Calculated properties

| formula | symmetry | functional | RI (long-wavelength limit) | high-frequency dielectric constant | n at 589 nm | static electronic birefringence | optical anisotropy Δn (589 nm) | photon energy at which the direct absorption coefficient reaches 1 μm⁻¹ [eV] |
|---|---|---|---|---|---|---|---|---|
| tetragonal LaCeAg2O2Se2 | P4mm | r2SCAN shifted to the HSE06 gap | 2.37 | 5.62 | 2.47 | 0.026 | 0.047 | 2.88 |